Within DFT-PBEsol, the (0001) Ag3Cd surface [P63/mmc] (film 7.2 angstroms in thickness) (remark: doubtful) is found to have a N(E) within ~0.2 eV of EF of 0.276 states/eV per atom. Within r²SCAN+D4, a (001) film of MgCuAl2 (about 11 Å thick, with In for the outermost Al) (remark: doubtful) is found to have a N(E) within ~0.2 eV of EF of 0.416 states/eV per atom. Within DFT-r2SCAN, a (100) film of TaW (thickness t ≈ 11 Å) is found to have a N(E) within ~0.2 eV of EF of 1.026 states/eV per atom. A sheet of 1T-TaS2 (2L) was studied in r²SCAN+D3(BJ), where its N(E) within ~0.2 eV of EF equals 0.518 states/eV per atom. the (100) Ta4NbC5 surface [C2/m] (film 9.1 angstroms in thickness) was studied in DFT-PBE, where its N(E) within ~0.2 eV of EF equals 0.308 states/eV per atom. the (111) L12 Pt3Zn surface [Pm-3m] (film 11.2 angstroms in thickness) was studied in DFT-PBE, where its N(E) within ~0.2 eV of EF equals 0.884 states/eV per atom. Within DFT-PBEsol, the (0001) hexagonal NbSi2 surface (film 6.6 angstroms in thickness) is found to have a N(E) within ~0.2 eV of EF of 0.887 states/eV per atom. Within DFT-PBE, the (110) TaW3 surface [Fm-3m] (film 9.0 angstroms in thickness) is found to have a N(E) within ~0.2 eV of EF of 0.727 states/eV per atom.